DFT results

bare Ru(0001), reaction Ru(EtCp)2 → C14H17Ru* + H* (by C-H scission; Ru(EtCp)2 = bis(ethylcyclopentadienyl)ruthenium) at a full inhibitor layer of thiophene (bound by thiophene → C4H4S*; 2.5 per nm²), 1.57 nm² cell, gas at 10 Pa by transition-state theory on optB88-vdW//r2SCAN+rVV10 (remark: not checked against measurements; assumes that the H is carried off; with estimated vibrations) -> log10 of the net rate per site in s⁻¹ at 150 °C, for this reaction in the absence of competing ones 0.4, log10 of the net rate per site in s⁻¹ at 250 °C, for this reaction in the absence of competing ones -0.1, log10 of the net rate per site in s⁻¹ at 350 °C, for this reaction in the absence of competing ones -0.3
amorphous SiO2 with 4.1 OH per nm², reaction Ru(acac)2(CO)2 → Ru(acac)2(CO)* + CO (Ru(acac)2(CO)2 = bis(acetylacetonato)dicarbonylruthenium), 1.45 nm² cell, gas at 10 Pa by transition-state theory on r2SCAN+rVV10 (remark: this method missed its lab check on sticking probabilities; one patch of a glass that a learned potential made; the slab has a lower form; with estimated vibrations) -> log10 of the net rate per site in s⁻¹ at 150 °C, for this reaction in the absence of competing ones -13.9, log10 of the net rate per site in s⁻¹ at 250 °C, for this reaction in the absence of competing ones -12.0, log10 of the net rate per site in s⁻¹ at 350 °C, for this reaction in the absence of competing ones -10.6, log10 of the net rate per site in s⁻¹ at 450 °C, for this reaction in the absence of competing ones -9.7
a-Si<sub>3</sub>N<sub>4</sub> with 4.3 NH<sub>2</sub>/nm² and 4.3 NH/nm², reaction CH3O3S* + H2O → MeSO3H + OH* at a full inhibitor layer of methanesulfonic acid (bound by MeSO3H + NH2* → CH3SO3* + NH3; 3.4 per nm²), 10 Pa gas pressure, 1.16 nm² cell by transition-state theory on r2SCAN+rVV10 (remark: this method missed its lab check on layers' densities and losses; its edge-sharing tetrahedra may be unusually reactive; one patch of a glass that a learned potential made; the loss may only thin the layer; the slab has a lower form) -> log10 of the net rate per site in s⁻¹ at 150 °C, for this reaction in the absence of competing ones -13.0, log10 of the net rate per site in s⁻¹ at 250 °C, for this reaction in the absence of competing ones -10.4, log10 of the net rate per site in s⁻¹ at 350 °C, for this reaction in the absence of competing ones -8.6, log10 of the net rate per site in s⁻¹ at 450 °C, for this reaction in the absence of competing ones -7.3
amorphous Al2O3 with 7.2 OH per nm², reaction C3H9OSi* + H2 → C3H10OSi + H* at a full inhibitor layer of (diethylamino)trimethylsilane (bound by SiMe3(NEt2) + H* → SiC3H9* + C4H11N; 2.7 per nm²), 1.11 nm² cell, gas at 10 Pa by transition-state theory on ωB97M-V//r2SCAN+rVV10 (remark: r2SCAN+rVV10 missed its lab check on layers' densities and losses; one patch of a glass that a learned potential made; the slab has a lower form) -> log10 of the net rate per site in s⁻¹ at 150 °C, for this reaction in the absence of competing ones -20.0, log10 of the net rate per site in s⁻¹ at 250 °C, for this reaction in the absence of competing ones -14.8, log10 of the net rate per site in s⁻¹ at 350 °C, for this reaction in the absence of competing ones -11.7, log10 of the net rate per site in s⁻¹ at 450 °C, for this reaction in the absence of competing ones -9.7
amorphous HfO2 with 6.7 OH per nm², reaction [C2F3O2]* + Hf(NMe2)4 → NMe2* + [C2F3O2]Hf(NMe2)3* (Hf(NMe2)4 = tetrakis(dimethylamido)hafnium) at a full inhibitor layer of CF3COOH (bound by CF3COOH + OH* → C2O2F3* + H2O; 4.2 per nm²), less one molecule per cell,, 1.19 nm² cell, gas at 10 Pa by transition-state theory on ωB97M-V//r2SCAN+rVV10 (remark: not checked against measurements; from a constrained structure, not a true saddle; in the adsorbed product the ligand only bridges to the surface; one patch of a glass that a learned potential made; the constraint may raise the top; the product can fall back, so it assumes a further step that takes 1 s; with estimated vibrations) -> log10 of the net rate per site in s⁻¹ at 150 °C, for this reaction in the absence of competing ones -12.9, log10 of the net rate per site in s⁻¹ at 250 °C, for this reaction in the absence of competing ones -14.4, log10 of the net rate per site in s⁻¹ at 350 °C, for this reaction in the absence of competing ones -15.4
clean tungsten (110) surface, reaction ZrCl4 → ZrCl3* + Cl* at a full inhibitor layer of butanethiol (bound by BuSH → C4H9* + S* + ½ H2; 2.7 per nm²), 10 Pa gas pressure, 1.48 nm² cell by transition-state theory on r2SCAN+rVV10 (remark: not checked against measurements; from a constrained structure, not a true saddle; the inhibitors move aside, over an unknown barrier; the product can fall back, so it assumes a further step that takes 1 s; the top may be a constrained point on the way into the layer; with estimated vibrations) -> log10 of the net rate per site in s⁻¹ at 150 °C, for this reaction in the absence of competing ones -3.7, log10 of the net rate per site in s⁻¹ at 250 °C, for this reaction in the absence of competing ones -5.6, log10 of the net rate per site in s⁻¹ at 350 °C, for this reaction in the absence of competing ones -6.9
clean copper (111) surface, reaction SiMe2(NMe2)2 → SiMe2(NMe2)* + NMe2* (SiMe2(NMe2)2 = bis(dimethylamino)dimethylsilane), 10 Pa gas pressure, 0.88 nm² cell by transition-state theory on rev-vdW-DF2//r2SCAN+rVV10 (remark: this method missed its lab check on sticking probabilities; a lower path may exist; crowded by its periodic images; the product can fall back, so it assumes a further step that takes 1 s; with estimated vibrations) -> log10 of the net rate per site in s⁻¹ at 150 °C, for this reaction in the absence of competing ones -14.0, log10 of the net rate per site in s⁻¹ at 250 °C, for this reaction in the absence of competing ones -14.2, log10 of the net rate per site in s⁻¹ at 350 °C, for this reaction in the absence of competing ones -14.3, log10 of the net rate per site in s⁻¹ at 450 °C, for this reaction in the absence of competing ones -14.4
H/Si<sub>0.5</sub>Ge<sub>0.5</sub>(100)-(2×1) (two H per dimer, one on each atom), reaction Ge-H* + SiHCl3 → Ge-SiHCl2* + HCl, 10 Pa gas pressure, 1.22 nm² cell by transition-state theory on HSE06-D3(BJ)//r2SCAN+rVV10 (remark: r2SCAN+rVV10 missed its lab check on sticking probabilities; an upper limit; one random arrangement of the alloy; other bonds change too; with estimated vibrations) -> log10 of the net rate per site in s⁻¹ at 150 °C, for this reaction in the absence of competing ones -15.0, log10 of the net rate per site in s⁻¹ at 250 °C, for this reaction in the absence of competing ones -12.0, log10 of the net rate per site in s⁻¹ at 350 °C, for this reaction in the absence of competing ones -10.0, log10 of the net rate per site in s⁻¹ at 450 °C, for this reaction in the absence of competing ones -8.5
clean molybdenum (110) surface, reaction C5H9O* → C4H9* + CO* at a full inhibitor layer of pivalic acid (bound by tBuCOOH → C5H9O* + O* + ½ H2; 2.6 per nm²), 1.54 nm² surface unit cell by transition-state theory on rev-vdW-DF2//r2SCAN+rVV10 (remark: r2SCAN+rVV10 missed its lab check on layers' densities and losses; faster ways of decomposing weren't searched; the product can fall back, so it assumes a further step that takes 1 s; the products may lie far above their lowest places) -> log10 of the net rate per site in s⁻¹ at 150 °C, for this reaction in the absence of competing ones -19.2, log10 of the net rate per site in s⁻¹ at 250 °C, for this reaction in the absence of competing ones -15.5, log10 of the net rate per site in s⁻¹ at 350 °C, for this reaction in the absence of competing ones -13.0, log10 of the net rate per site in s⁻¹ at 450 °C, for this reaction in the absence of competing ones -11.2